crystal & space group & functional & heat of formation [eV per atom] & observed \\
\hline
Sr7Mg16PdP16 & Cm & r²SCANh & -1.05 & - \\
Yb3Ga5O12 garnet & - & HSE06+D3 & -2.66 & - \\
orthorhombic sodium thiocyanate & Pnma & r2SCAN & -0.45 & formation enthalpy = -41.73 kcal/mol (thiocyanate, 298 K) \\
tetragonal Ti8N5 & P-4m2 & r2SCAN & -1.59 & - \\